CdZn2S2Se [I-4m2], (100) surface, 5.9 Å film
functional: HSE06@PBE
valence band maximum below the vacuum level: 6.41 eV

trigonal GaAlN2(11-20) slab [P3m1], 9.4 Å thin film
functional: HSE06@PBE
valence band maximum below the vacuum level: 6.72 eV

delafossite copper indium oxide(11-20) slab [R-3m], 6.7 Å thin film
functional: r²SCAN
valence band maximum below the vacuum level: 4.64 eV

rhombohedral In5P4As(11-20) slab [R3m], 8.5 Å thin film
functional: GGA-PBE
valence band maximum below the vacuum level: 5.16 eV

orthorhombic palladium disulfide [Pbca], 2D slab, layer count 2
functional: rev-vdW-DF2
valence band maximum below the vacuum level: 5.37 eV

Sc2Ge2S5 [P-3m1], sheet, 1 layer
functional: rev-vdW-DF2
valence band maximum below the vacuum level: 6.29 eV

tetragonal yttrium tantalate(100) slab [I-4m2], 4.0 Å thin film
functional: HSE
valence band maximum below the vacuum level: 8.11 eV

orthorhombic Na2LiN3O6(010) slab [Imm2], 5.1 Å thin film
functional: GGA-PBEsol
valence band maximum below the vacuum level: 5.03 eV

W2MoS6, neutral W on the S site (WS) (next to 3 W) in a sheet, calculated in a cell of 27 atoms
functional: LDA
remark: doubtful
valence band maximum below the vacuum level: 4.81 eV

trigonal GaAlB2N4(11-20) slab [P3m1], 7.2 Å thin film
functional: GGA-PBE
valence band maximum below the vacuum level: 5.07 eV

litharge (lead(II) oxide), 2D slab, layer count 1
functional: PBE0@PBE
valence band maximum below the vacuum level: 5.82 eV

trigonal Pb3SeTe2(10-10) slab [P-3m1], 7.8 Å thin film
functional: GGA-PBEsol
valence band maximum below the vacuum level: 4.69 eV

YNbO4 [P2/c], (001) surface, 13.1 Å film
functional: GGA-PBEsol
valence band maximum below the vacuum level: 7.24 eV

W2SeTe3, sheet
functional: GGA-PBEsol
remark: doubtful
valence band maximum below the vacuum level: 4.50 eV

trigonal BeZnO2(11-20) slab [P3m1], 5.9 Å thin film
functional: rSCAN
valence band maximum below the vacuum level: 6.46 eV

GeBiSbTe4 [R3m], sheet, 1 layer
functional: rev-vdW-DF2
valence band maximum below the vacuum level: 5.26 eV

Ga2AlAs3 [Imm2], (010) surface, 18.1 Å film
functional: optB88-vdW
valence band maximum below the vacuum level: 5.28 eV

orthorhombic Sn3ZnO4 [Pmm2], 2D slab, layer count 2
functional: HSEsol
remark: doubtful
valence band maximum below the vacuum level: 5.22 eV

indium oxide, film, in (0001) orientation,, t ≈ 10 Å, outermost In atoms replaced with Ga
functional: GGA-PBEsol
valence band maximum below the vacuum level: 7.10 eV

trigonal InGaNAs(11-20) slab [P3m1], 3.7 Å thin film
functional: GGA-PBE
valence band maximum below the vacuum level: 5.12 eV

Sb2STe2 [C2/m], (010) surface, 8.3 Å film
functional: HSE
remark: doubtful: the cells may differ in a second way, such as a distortion that only some of them made, so their differences needn't come from the stated change
valence band maximum below the vacuum level: 5.39 eV

alpha-quartz GeO2 [P3221], (0001) surface, 9.4 Å film
functional: LDA
valence band maximum below the vacuum level: 8.39 eV

CdZnO2 [P3m1], (11-20) surface, 8.4 Å film
functional: GGA-PBEsol
valence band maximum below the vacuum level: 5.78 eV

tetragonal SiGe(100) slab [I-4m2], H-terminated 3.9 Å slab
functional: GGA-PBE
valence band maximum below the vacuum level: 5.01 eV

thallium fluoride-II, 2D slab, layer count 2
functional: LDA
valence band maximum below the vacuum level: 5.94 eV

AuLiTe4 [P2/c], (010) surface, 8.8 Å film
functional: PBE+D3(BJ)
valence band maximum below the vacuum level: 4.16 eV

monoclinic W2S3Se [C2/m], 2D slab, layer count 1
functional: optB88-vdW
remark: doubtful
valence band maximum below the vacuum level: 5.72 eV

monoclinic HZO(010) slab [Pc], 15.1 Å thin film
functional: HSE06@PBE
valence band maximum below the vacuum level: 8.24 eV

boron antimonide, film, in (110) orientation,, t ≈ 8 Å, outermost Sb atoms replaced with P
functional: LDA
valence band maximum below the vacuum level: 5.20 eV

rhombohedral Sb2SeTe2 [R3m], 2D slab, layer count 3
functional: r²SCAN+D4
remark: doubtful
valence band maximum below the vacuum level: 5.37 eV

phosphorus, substitutional Sb impurity (SbP) in a sheet, on 1 of 32 sublattice sites
functional: GGA-PBEsol
remark: doubtful
valence band maximum below the vacuum level: 6.07 eV

wurtzite aluminum phosphide(11-20) slab, 15.5 Å thin film
functional: GGA-PBE
valence band maximum below the vacuum level: 5.70 eV